When TiAl2N3 [Cmmm] (on the lattice of Sc2TiN3) is calculated with HSE06 hybrid DFT, the N(E) within ~0.4 eV of E_F is 0.168 states/eV per atom.